Crystal; Space group; System; Method; Remark; log₁₀(N_vac/N_host) for a trapped H fraction of 0.5 at T = 100 °C; log₁₀(N_vac/N_host) for a trapped H fraction of 0.5 at T = 400 °C; log₁₀(N_vac/N_host) for a trapped H fraction of 0.5 at T = 800 °C
TiSi2; Cmcm; H trapped at a vacancy of Si, the lowest of the inequivalent Si sites; PBEsol on rescaled r2SCAN geometries; not checked against measurements; -15.6; -8.8; -5.6
nickel monosilicide (NiSi); Pnma, No. 62; H bound to the Ni vacancy; RPBE on rescaled r2SCAN geometries; not checked against measurements; -4.8; -2.9; -2.0
tantalum heminitride (Ta2N); P-31m, No. 162; H bound to the N vacancy, the lowest of the inequivalent N sites; r2SCAN+rVV10 on rescaled r2SCAN geometries; not checked against measurements; -9.8; -5.6; -3.7
wolfram (W); Pm-3n, No. 223; bound vacancy–hydrogen pair, the lowest of the inequivalent W sites; PBEsol on rescaled r2SCAN geometries; not checked against measurements; -13.6; -7.5; -4.8
zirconium disilicide (ZrSi2); Cmcm, No. 63; H bound to the Zr vacancy; r2SCAN+rVV10 on rescaled r2SCAN geometries; "not checked against measurements; it has a very soft mode at the vacancy, so its vibrations are rough"; -7.2; -4.2; -2.8
TaB2; P6/mmm; H trapped at a vacancy of B; r2SCAN; "not checked against measurements; the real crystal is probably full of vacancies, unlike this ideal one"; -22.0; -12.4; -7.9
Ni2Si; Pnma; H trapped at a vacancy of Si; RPBE on rescaled r2SCAN geometries; not checked against measurements; -14.5; -8.2; -5.2
metallic silver (Ag); Fm-3m, No. 225; bound vacancy–hydrogen pair; r2SCAN+rVV10 on rescaled r2SCAN geometries; not checked against measurements; -3.3; -2.1; -1.5